First-principles data

Within DFT-r2SCAN, an O atom (bonded to 2 In, 1 Ga and 1 Zn at 1.87 to 2.35 Å) in InGaZnO4 with an amorphous structure (quenched structure 7, no defects) (remark: such values missed their lab check; a learned potential made the glass) is found to have a ¹⁷O quadrupole coupling C_Q (eQV_zz/h) of -2.38 MHz and an EFG asymmetry parameter η of 0.81.